formula  space group  case  method  remark  result
MoBaF6  R-3, #148  -  BEEF-vdW  doubtful: it includes the strain energy of another functional's geometry  ΔHf -3.12 eV/atom
RhAsTe  Pca21, #29  -  DFT (PBEsol)  -  V/N 19.5 Å³/atom
WRb2ClI2Br3  Fmm2, #42  -  HSE06 hybrid DFT  doubtful: it includes the strain energy of another functional's geometry  ΔHf -1.07 eV/atom
(001) CoY3 surface  Pnma, #62  6.2 Å thick  r2SCAN meta-GGA  -  electron work function 3.18 eV
ordered Cd0.5Hg0.5Te  P3m1, #156  Bi substituting for Te (BiTe) (site 4 of 6), 1-in-24 replacement  r²SCAN+D3(BJ)  -  substitution energy E_sub 1.25 eV
CaPtAs  Pmc21  Sc substituting for Ca (next to 4 As and 6 Pt), 1 in 8  PET-OMAD-S (machine-learned potential)  -  substitution energy E_sub -0.36 eV
(010) AlGaInSb3 surface  Amm2, #38  8.7 Å thick  DFT (PBEsol)  -  calculated band gap 0.00 eV
ordered LaSi0.875Ge0.125  Cm, #8  -  r2SCAN meta-GGA  -  Ge–neighbour distance averaged over the 2 closest atoms 2.601 angstrom; Si–neighbour distance averaged over the 2 closest atoms 2.527 angstrom
CdI2-type silicon disulfide  -  Re substituting for Si (ReSi), 1-in-24 replacement  HSE06 hybrid DFT  -  calculated max. energy gap near EF 1.433 eV; calculated E_LUMO − E_HOMO 1.433 eV; M_tot per cell 3 μB; highest spin moment of any atom 1.862 μB
pentatungsten trisilicide  C2/c, #15  Bi substituting for W (BiW) (15-fold site), 1-in-20 replacement  AM05  -  near-Fermi-level density of states (DOS, window half-width ≈ 0.4 eV) 0.568 states/eV per atom
Al5CuPtCo  P4mm, #99  -  MACE-MPA-0 (machine-learned potential)  without LO-TO splitting  highest-frequency Γ mode without LO–TO splitting 339 cm-1
Pt2YSrP2  P-3m1, #164  -  DFT-LDA  -  near-Fermi-level density of states (DOS, window half-width ≈ 0.2 eV) 0.247 states/eV per atom
Ba2AuSn3  Fmmm  Pt substituting for Au, 1 in 4  HSE06 hybrid DFT  -  substitution energy E_sub -0.42 eV
(100) lithium superoxide surface  Pbca, #61  7.7 Å thick  r2SCAN meta-GGA  -  surface energy σ 0.62 J m⁻²
In3Na  Pm-3m, #221  -  r2SCAN meta-GGA  -  cell parameter a 4.650 angstrom
Co6Fe5Mn  Immm, #71  -  r2SCAN meta-GGA  -  cell parameter a 4.022 angstrom; unit-cell edge length b 5.686 angstrom; c-axis length 12.06 angstrom
ZrMo3S7Cl  P1  far pair  PBEsol+DMFT  -  maximum dynamically screened moment of a d shell in the paramagnetic state 0.180 μB; max. d-shell μ_inst 1.751 μB
GaAu5Ba2  -  (100) slab, around 10 Å in thickness, indices relative to the ordered structure's axes  DFT (PBEsol)  -  electron work function 3.85 eV
Al4CaSrPo8  P422, #89  -  DFT (PBEsol)  -  bulk modulus B 29 GPa
PdMnTe4  P2/m, #10  -  DFT (PBEsol)  -  near-Fermi-level density of states (DOS, window half-width ≈ 0.4 eV) 0.581 states/eV per atom; degree of spin polarisation around EF -22.44 %; highest spin moment of any atom 2.592 μB
InAl3P2As2  P3m1  neutral As vacancy (next to 3 Al and 1 In), 72-atom cell  AK13  doubtful  M_tot per cell 1.001 μB
Ti3MoPt  Cmcm  (001) surface, 4.4 Å film  r2SCAN meta-GGA  -  near-Fermi-level density of states (DOS, window half-width ≈ 0.2 eV) 0.984 states/eV per atom
Cu4In4Se5S3  Imm2  -  r2SCAN meta-GGA  -  mass per unit volume 5.372 g cm⁻³; average nearest-neighbour interatomic distance 2.390 angstrom; cell parameter a 8.081 angstrom; unit-cell edge length b 8.112 angstrom; c-axis length 11.36 angstrom; S–neighbour distance averaged over the 4 closest atoms 2.408 angstrom
Ba2Sr2RhAu  P-4m2  -  r2SCAN meta-GGA  -  ΔHf -0.38 eV/atom